First-principles data

Crystal & Symmetry & Case & Method & Result \\
\hline
orthorhombic MgCdSe₂ & Pmn2₁ & - & DD-RSH-CAM & computed DD-RSH-CAM band gap 3.09 eV \\
rhombohedral Zr₄MoC₅ & R-3m & point defect Heᵢ & r2SCAN & E_bind (single He interstitial) -3.98 eV; lattice volume expansion due to a single helium interstitial 12.1 Å3; difference in total cell magnetic moment (with minus without one interstitial He atom) 0.00 Bohr magnetons \\